clean (100) surface of TiN, C atom (bonded to H and 2 N) of intact adsorbed imidazole, areal coverage of 0.86 per square nanometer | r²SCAN+rVV10 | internuclear distance of the carbon-hydrogen bond 1.08 Å | minimum C–N bond length 1.32 Å | maximum C–N bond length 1.35 Å | height h above the top non-H atom of the adsorbate-free slab 2.9 Å
bare, unpassivated amorphous InGaZnO4, C atom (bonded to H and 2 C; one of 3 alike) of intact adsorbed pyridine, areal coverage of 0.86 per square nanometer | r²SCAN+rVV10 (remark: one small patch, and a learned potential made the glass) | internuclear distance of the carbon-hydrogen bond 1.08 Å | shortest C–C bond length 1.38 Å | largest bonded C–C distance 1.39 Å | height h above the top non-H atom of the adsorbate-free slab 2.4 Å
Mo(110), with half a layer of O in threefold hollows (2×1), C atom (in C2H5Zn; bonded to 2 H, C and Zn) of reacted ZnEt2 (split into C2H5Zn (on Mo) and C2H5 (on Mo)), coverage 0.89 per nm² | r²SCAN+rVV10 (remark: other products may be lower) | internuclear distance of the carbon-hydrogen bond 1.09 Å | bonded C–C distance 1.53 Å | internuclear distance of the carbon-zinc bond 1.95 Å | height h above the top non-H atom of the adsorbate-free slab 3.0 Å
bare Ir(111) slab, C atom (bonded to H and 2 C, and to Ir of the surface; one of 3 alike) of intact adsorbed pyridine, areal coverage of 0.98 per square nanometer | r²SCAN+rVV10 | internuclear distance of the carbon-hydrogen bond 1.09 Å | shortest C–C bond length 1.43 Å | largest bonded C–C distance 1.47 Å | C–Ir bond length to the surface 2.19 Å | height h above the top non-H atom of the adsorbate-free slab 2.2 Å
bare NiSi(010), in the setting Pnma, whose b is the shortest axis, C atom (bonded to H and 2 C; one of 2 alike) of intact adsorbed Pt(MeCp)Me3, coverage 0.89 per nm² | r²SCAN+rVV10 (remark: the thin slab distorts; the surface is metastable, as it has a lower form; partly dissociated, with a bond stretched by over 18%; at best metastable, as a reacted form is lower) | internuclear distance of the carbon-hydrogen bond 1.08 Å | shortest C–C bond length 1.38 Å | largest bonded C–C distance 1.43 Å | height h above the top non-H atom of the adsorbate-free slab 3.0 Å
a-SiO2 with OH coverage of 4.1 nm⁻², C atom (in C3H9OSi; bonded to 3 H and O) of the adsorbed product of the step O-H* + SiMe3(OMe) → O-SiMe2(OMe)* + CH4, areal coverage of 0.69 per square nanometer | r²SCAN+rVV10 (remark: one small patch, and a learned potential made the glass; the surface is metastable, as it has a lower form; the product may have lower forms) | internuclear distance of the carbon-hydrogen bond 1.09 Å | internuclear distance of the carbon-oxygen bond 1.43 Å | height h above the top non-H atom of the adsorbate-free slab -0.5 Å
bare Ru(0001) slab, C atom (in C14H17Ru; bonded to H, 2 C and Ru, and to 2 Ru of the surface) of the adsorbed product of the step Ru(EtCp)2 → C14H17Ru* + H* (Ru(EtCp)2 dissociates at a C-H bond of an ethyl's CH3), areal coverage of 0.99 per square nanometer | r²SCAN+rVV10 (remark: the product may have lower forms) | internuclear distance of the carbon-hydrogen bond 1.09 Å | bonded C–C distance 1.46 Å | internuclear distance of the carbon-ruthenium bond 2.21 Å | shortest C–Ru bond length to the surface 2.61 Å | d_max(C–Ru_surf) 2.62 Å | height h above the top non-H atom of the adsorbate-free slab 2.2 Å
a-HfO2 with OH coverage of 6.7 nm⁻², C atom (in CH3O3S; bonded to 3 H and S) of reacted MeSO3H (split into CH3O3S (on Hf) and H (on O)), areal coverage of 0.84 per square nanometer | r²SCAN+rVV10 (remark: one small patch, and a learned potential made the glass; other products may be lower) | internuclear distance of the carbon-hydrogen bond 1.09 Å | internuclear distance of the carbon-sulfur bond 1.77 Å | height h above the top non-H atom of the adsorbate-free slab 0.5 Å
clean Si(100)-p(2×2) with buckled dimers, C atom (in CH3; bonded to 3 H, and to Si of the surface) of reacted GaMe3 (split into C2H6Ga (on Si) and CH3 (on Si)), areal coverage of 0.85 per square nanometer | r²SCAN+rVV10 (remark: other products may be lower) | internuclear distance of the carbon-hydrogen bond 1.09 Å | C–Si bond length to the surface 1.88 Å | height h above the top non-H atom of the adsorbate-free slab 1.5 Å
a-Al2O3 with OH coverage of 7.2 nm⁻², C atom (bonded to 3 H and C) of intact adsorbed EtCOOH, areal coverage of 0.90 per square nanometer | r²SCAN+rVV10 (remark: one small patch, and a learned potential made the glass; the surface is metastable, as it has a lower form) | internuclear distance of the carbon-hydrogen bond 1.09 Å | bonded C–C distance 1.52 Å | height h above the top non-H atom of the adsorbate-free slab 1.6 Å
hydroxylated monoclinic ZrO2(-111) surface (4.5 bridging OH/nm²), C atom (bonded to 2 H, C and S) of intact adsorbed EtSH, areal coverage of 0.75 per square nanometer | r²SCAN+rVV10 (remark: at best metastable, as a reacted form is lower) | internuclear distance of the carbon-hydrogen bond 1.09 Å | bonded C–C distance 1.52 Å | internuclear distance of the carbon-sulfur bond 1.83 Å | height h above the top non-H atom of the adsorbate-free slab 2.0 Å
gaseous (cyclopentadienyl)indium (InCp), C atom (bonded to H, 2 C and In; one of 5 alike), isolated molecule | r²SCAN+rVV10 | internuclear distance of the carbon-hydrogen bond 1.08 Å | bonded C–C distance 1.42 Å | internuclear distance of the carbon-indium bond 2.61 Å